According to r2SCAN + transition-state theory, H interstitial in amorphous In-Ga-Zn-O (In:Ga:Zn = 2:1:3) (model 3 (162 atoms/cell)) (remark: a learned potential made the glass; not checked against measurements) has a H/D diffusivity ratio, D<sub>H</sub>/D<sub>D</sub>, at 100 °C of 1.8, a H/D diffusivity ratio, D<sub>H</sub>/D<sub>D</sub>, at 200 °C of 1.6, a H/D diffusivity ratio, D<sub>H</sub>/D<sub>D</sub>, at 300 °C of 1.5 and a H/D diffusivity ratio, D<sub>H</sub>/D<sub>D</sub>, at 400 °C of 1.4.
According to scalar-relativistic Hartree-Fock, a neutral Re atom interacting with a neutral Au atom in vacuum (ΔE = E<sub>pair</sub> − ΣE_atom, lowest electronic state identified) (remark: not checked against measurements; lacks spin-orbit coupling, which matters here) has an interaction potential at an internuclear distance of 1.1 Å of 200.8 eV, an interaction potential at an internuclear distance of 1.2 Å of 127.8 eV, an interaction potential at an internuclear distance of 1.3 Å of 82.94 eV, an interaction potential at an internuclear distance of 1.4 Å of 54.98 eV, an interaction potential at an internuclear distance of 1.5 Å of 37.20 eV and an interaction potential at an internuclear distance of 1.6 Å of 25.10 eV.
According to r2SCAN on r2SCAN+rVV10 geometries, an Al atom (in C2H6Al; bonded to 2 C, and to 2 O of the surface) of the adsorbed product of the step O-H* + AlMe3 → O-AlMe2* + CH4 on OH-terminated amorphous InGaZnO<sub>4</sub> (6.9 OH nm⁻²) (adsorbate coverage of 0.86 per nm²) (remark: one small patch, and a learned potential made the glass; the surface is metastable, as it has a lower form; the product may have lower forms) has a ground-state q<sub>Bader</sub>(Al) of 2.37 e, a Bader charge on core-ionised Al, counting the hole's positive charge of 2.58 e and a Bader electrons gained by the adsorbate upon core-hole creation (overestimates the charge transfer) of 0.25.
At the r2SCAN+rVV10 level, one In atom on defect-free freestanding single-layer 1T-TiS<sub>2</sub> (transition state for permeation through the layer) shows an out-of-plane distance from the center plane of the sheet of 0.00 Å, an electrons lost by In according to Bader charge analysis of 1.17 e, a μ_In (Hirshfeld) of 0.04 Bohr magnetons, a net magnetic moment (spin) of 3 Bohr magnetons, a nearest-neighbour In–S distance of 2.41 Å and a nearest-neighbour In–Ti distance of 2.62 Å.